Simulation summary

formula & system & functional & remark & result \\
\hline
an interstitial O2 molecule in amorphous In-Zn oxide (In:Zn = 1:2) & at a site beside a void where it rests at charge 0 as a triplet O2 molecule, with O bonded to no metal, and O bonded to no metal & HSE06 hybrid DFT & a learned potential made the glass; not checked against measurements, and a related check on crystals missed; one site in one model & U_eff -0.18 eV \\
O interstitial near the amorphous HfO2/amorphous InGaZn4O7 interface & on the a-HfO2 side, 1.2 Å from interface 1, bonds: 2 O at charge +2, 2 Hf and 1 Zn at charge -2 & HISS & one site in one model; includes a wider rearrangement of the stack; the defect moves or rebonds away from this site; the same calculation in HSE06 missed its lab check & U_eff = E(q+1) + E(q−1) − 2E(q) at q = -1 -0.67 eV \\
O_i in amorphous Ga2O3 & at a site where it rests at charge 0 as a peroxide ion, with O bonded to Ga at 1.93 Å, Ga at 1.95 Å, and O bonded to Ga at 1.93 Å & r2SCAN meta-GGA & a learned potential made the glass; not checked against measurements, and a related check on crystals missed; a single hole may be bound too weakly; one site in one model & U_eff -0.08 eV \\
an N vacancy near the interface of Si3N4 on Si(001) & 4.3 Å into the amorphous Si3N4 from interface 2, at a site bonded to 3 Si & HISS & one site in one model; the same calculation in HSE06 missed its lab check & U_eff = E(q+1) + E(q−1) − 2E(q) at q = 0 0.97 eV \\